Computed values

Task: estimate the RPBE on rescaled PBEsol geometries result for the Si solute atom at the (111) surface of cobalt (Fm-3m, cubic) (surface: vicinal (332) (unreconstructed), step: B (close-packed, triangular microfacet), terrace width: 11.3 Å, coverage: 1 Si/7.3 Å of step, configuration: step-attached adatom).
Answer: magnetic moment of Si 0.1 μB